First-principles data

[DFT-PBEsol] monoclinic BaAsF [C2/m, No. 12], (010) face, film 4.5 angstroms in thickness: calculated band gap E_g = 0.00 eV
[DFT-HSE06] MnCoGe [P-62m], (10-10) surface, 21.0 Å film: calculated band gap E_g = 0.00 eV
[mBEEF] Mg4Sc4CoNi [Cmmm]: calculated band gap E_g = 0.00 eV
[vdW-DF3-opt2] tetragonal Hf2NbGe [P4/mmm, No. 123], (110) face, film 4.9 angstroms in thickness: calculated band gap E_g = 0.00 eV
[r2SCAN+SOC] rhombohedral CuAgRhI6 [R3, No. 146]: calculated band gap E_g = 0.00 eV
[GW (G0W0 from r2SCAN)] tetragonal silver metaborate (AgBO2) [I-42d, No. 122]: calculated band gap E_g = 2.88 eV
[DFT-r2SCAN] trigonal Nb3VGa2C2 [P3m1, No. 156]: calculated band gap E_g = 0.00 eV
[DFT-HSE06] tetragonal PdNi4 [I4/mmm, No. 139], (110) face, film 9.0 angstroms in thickness: calculated band gap E_g = 0.00 eV
[HISS+SOC] K2CdGeSe4, (100)-cut slab, ~8 Å thick, indexed on the ordered crystal's axes, outermost Se replaced by Te: calculated band gap E_g = 2.42 eV
[BEEF-vdW] rhombohedral LaY2Fe8Ni [R3m, No. 160]: calculated band gap E_g = 0.00 eV
[DFT-HSE06] Hf2Co2Zn, (010)-cut slab, ~10 Å thick, indexed on the ordered crystal's axes, outermost Co replaced by Cu: calculated band gap E_g = 0.00 eV
[PBEsol+DMFT] SrMnZrN3, (110)-cut slab, ≈9-Å-thick layer, indices in the ordered crystal's lattice basis: calculated band gap E_g = 0.00 eV
[DFT-HSE06] tetragonal Sc2Pt2In [P4/mbm, No. 127]: calculated band gap E_g = 0.00 eV
[DFT-r2SCAN] Li4OBr2 [I4/mmm], (100) surface, 5.8 Å film: calculated band gap E_g = 4.21 eV
[DFT-HSE06] Heusler ScNi2Al, (110) face, film 8.5 angstroms in thickness: calculated band gap E_g = 0.00 eV
[DFT-PBEsol] tetragonal Mg3La4Y [P4/mmm, No. 123], (110) face, film 8.2 angstroms in thickness: calculated band gap E_g = 0.00 eV